Calculated properties

| Compound | Symmetry | Case | Functional | Result |
|---|---|---|---|---|
| GaZn2W | P4/mmm | - | DFT-LDA | density of states within about 0.2 eV of the Fermi level 0.601 states/eV per atom; mean Fermi velocity 4.021 10⁵ m/s |
| Bi2SmO4Br | P4/mmm | - | r²SCAN | density of states within about 0.2 eV of the Fermi level 0.584 states/eV per atom; spin polarisation near the Fermi level 100 %; largest spin moment on one atom 4.987 μB |
| Ru7Ti | Fmm2 | - | DFT-LDA | density of states within about 0.2 eV of the Fermi level 0.915 states/eV per atom |
| RuHfK2O6 | Fm-3m | with the lattice vectors of K2NbRuO6 | GGA-PBEsol | density of states within about 0.2 eV of the Fermi level 0.465 states/eV per atom |